Computed values

Within PET-MAD (on structures that it relaxed, not DFT), the (11-21) surface of ThRu3B2 [P6/mmm] is found to have a barrier to splitting gaseous N2 by a learned potential, which relaxed the structures of 0.00 eV.
The (201) face of La2Pd2Pb [#127] was studied in PET-MAD (on structures that it relaxed, not DFT), where its barrier to splitting gaseous N2 by a learned potential, which relaxed the structures equals 0.50 eV and its barrier to splitting adsorbed N2 by a learned potential, which relaxed the structures equals 1.00 eV.
Within PET-MAD (on structures that it relaxed, not DFT), the (111) face of orthorhombic dimolybdenum carbide is found to have a barrier to splitting gaseous N2 by a learned potential, which relaxed the structures of 0.00 eV and a barrier to splitting adsorbed N2 by a learned potential, which relaxed the structures of 0.59 eV.
The (201) face of Pr2MgNi2 [#127] was studied in PET-MAD, on structures that it relaxed and DFT didn't (remark: on (201), with the saddle 1.35 eV below the gas), where its barrier to splitting gaseous N2 by a learned potential, which relaxed the structures equals 0.00 eV.
Within PET-MAD, on structures that it relaxed and DFT didn't, the (111) face of Cr23C6-type Co23B6 (remark: on (111), with the saddle 0.78 eV below the gas) is found to have a barrier to splitting gaseous N2 by a learned potential, which relaxed the structures of 0.00 eV.
The (101) face of LaRhGa [#62] was studied in PET-MAD, on structures that it relaxed and DFT didn't (remark: on (101), nearest to Rh), where its barrier to splitting gaseous N2 by a learned potential, which relaxed the structures equals 0.16 eV, its barrier to splitting adsorbed N2 by a learned potential, which relaxed the structures equals 1.01 eV, its transition-state energy for splitting N2 by a learned potential, which relaxed the structures equals 0.16 eV and its energy of N2's fragments side by side by a learned potential, which relaxed the structures equals -0.52 eV.
Within PET-MAD (on structures that it relaxed, not DFT), the (0001) surface of CaRh3 [R-3m] is found to have a barrier to splitting gaseous N2 by a learned potential, which relaxed the structures of 0.83 eV and a barrier to splitting adsorbed N2 by a learned potential, which relaxed the structures of 1.98 eV.
Within PET-MAD (on structures that it relaxed, not DFT), the (100) face of DyScNi4 [#216] is found to have a barrier to splitting gaseous N2 by a learned potential, which relaxed the structures of 0.00 eV and a barrier to splitting adsorbed N2 by a learned potential, which relaxed the structures of 1.24 eV.
The (012) surface of HfCoP [Pnma] was studied in PET-MAD, on structures that it relaxed and DFT didn't (remark: on (012), with the saddle 0.43 eV below the gas), where its barrier to splitting gaseous N2 by a learned potential, which relaxed the structures equals 0.00 eV.
The (110) face of B2 TiRu was studied in PET-MAD, on structures that it relaxed and DFT didn't (remark: on (110), with the saddle 0.18 eV below the gas), where its barrier to splitting gaseous N2 by a learned potential, which relaxed the structures equals 0.00 eV.
Within PET-MAD, on structures that it relaxed and DFT didn't, the (011) surface of Th3Ir3Sn2Ge [Amm2] (remark: on the ThIrSn side of (011), nearest to Ir and Th) is found to have a barrier to splitting gaseous N2 by a learned potential, which relaxed the structures of 0.42 eV, a barrier to splitting adsorbed N2 by a learned potential, which relaxed the structures of 0.74 eV, a transition-state energy for splitting N2 by a learned potential, which relaxed the structures of 0.42 eV and an energy of N2's fragments side by side by a learned potential, which relaxed the structures of -1.53 eV.
The (001) surface of Y4Sn2C [I4/mmm] was studied in PET-MAD, on structures that it relaxed and DFT didn't (remark: on (001), nearest to Sn), where its barrier to splitting gaseous N2 by a learned potential, which relaxed the structures equals 0.72 eV.